compound  space group  system  theory  electronic density of states near the Fermi level (within about 0.4 eV) [states/eV per atom]
AsB$_2$GaSb$_2$  P3m1  Zn-on-B substitution (next to 3 As and 1 Sb), sublattice concentration 1/8  DFT (LDA)  0.104